Computed values

Sr2Ti2Bi2OF2(100) surface in I4/mmm, 4.1 Å slab
functional: BEEF-vdW
ionization potential: 3.66 eV

BiGaTeO6 in P312, (11-20) surface, 10.4 Å film
functional: r²SCAN
ionization potential: 7.31 eV

Co5Pd3(11-20) surface in P3m1, 6.5 Å slab
functional: BEEF-vdW
density of states within about 0.2 eV of the Fermi level: 1.091 states/eV per atom
spin polarisation near the Fermi level: -74.27 %
largest spin moment on one atom: 1.955 μB

HfTa2WSi2 in Fmm2
functional: r²SCAN
volume: 16.1 Å³/atom

Ba6PdAg5 in C2/m, neutral Pd-on-Ag antisite (next to 8 Ba), 36-atom cell
functional: r²SCAN
density of states within about 0.4 eV of the Fermi level: 0.734 states/eV per atom

CrPd14Te in P4/mmm, neutral palladium vacancy (site 4 of 5), 32-atom simulation cell, with respect to the elemental phases
functional: OFR2
remark: doubtful: it includes the strain energy of another functional's geometry
formation energy: 0.73 eV

Ca4MgCdP2As2 in Cm
functional: HSE06
calculated band gap: 2.02 eV

Cs2Mo3As3 in P-6m2
functional: r²SCAN
lattice constant a: 10.86 Å
lattice constant c: 4.455 Å

Ca3Ir4Ge4 in I-43m, neutral interstitial boron atom, 33-atom host supercell
functional: PBEsol
density of states within about 0.4 eV of the Fermi level: 0.344 states/eV per atom

Ti4Nb3Pt2, (10-10) film, about 8 Å thick (on the ordered crystal's own axes)
functional: PBEsol
work function: 3.95 eV

MgTl2SiTe2Se2 in C2
functional: HSE06
bulk modulus: 16 GPa

CaMgSbI in R-3m, sheet, N = 2 layers
functional: r2SCAN+D3(BJ)-ATM+SOC
hole mass (harmonic mean over directions): 0.285 m_e

L12 Fe3Ga
functional: PET-OMat-S (machine-learned potential)
bulk modulus: 127 GPa

TaRh2Zn in I4/mmm
functional: r²SCAN
volume: 14.5 Å³/atom

NbRh in Pmma, gold at the rhodium position (site 1 of 2), 1 out of 12
functional: HSE06
substitution energy: 0.95 eV

MgZn2Se3 in I-4m2
functional: PBEsol
electron effective mass: 0.12 m_e